First-principles data

rubidium titanium selenide (Rb2Ti2Se5) [C2/c] was studied in r2SCAN+rVV10, where its ⟨V_Bader⟩(Rb) equals 27.0 Å³, its ⟨V_Bader⟩(Ti) equals 10.7 Å³ and its ⟨V_Bader⟩(Se) equals 36.0 Å³.